Simulation summary

LAK ΔSCF on r²SCAN geometries gives a random atom in amorphous InGaZnO$_{4}$ with a low mass density of 4.75 g cm⁻³ (defect-free) (remark: not checked against measurements; a learned potential made the glass) a highest of 16 site-resolved indium 3d binding-energy shifts, with the indium mean in the defect-free film taken as zero of 0.40 eV, an In 3d XPS BE shift variability between sites (1 SD, n = 16) of 0.26 eV, a site-averaged O 1s CLS (64 sites, site BE minus mean O BE in the defect-free film) of -0.04 eV, an O 1s chemical shift with respect to the average O 1s binding energy in the defect-free film, lowest of 64 sites of -0.91 eV, a highest of 64 site-resolved oxygen 1s binding-energy shifts, with the oxygen mean in the defect-free film taken as zero of 0.84 eV and an O 1s XPS BE shift variability between sites (1 SD, n = 64) of 0.37 eV.